Iridium substituting for gallium in monoclinic Ga₂O₃ (Ga sublattice position coordinated by 6 O atoms, mean separation 2.00 Å, total spin magnetization 2 μB (charge state +2), 1 μB (charge state +1)) was studied in r2SCAN meta-GGA (remark: such values missed their lab check), where its Franck–Condon energy EFC in final charge state +2, from the ground-state geometry of initial charge state +1 equals 0.66 eV, its mean number of phonons emitted (Huang–Rhys factor) on relaxing in charge state +2 from the charge +1 geometry equals 12, its effective mode energy in charge state +2, one-dimensional +2/+1 configuration coordinate equals 42 meV, its Franck–Condon energy EFC in final charge state +1, from the ground-state geometry of initial charge state +2 equals 0.70 eV, its mean number of phonons emitted (Huang–Rhys factor) on relaxing in charge state +1 from the charge +2 geometry equals 13 and its effective mode energy in charge state +1, one-dimensional +2/+1 configuration coordinate equals 44 meV.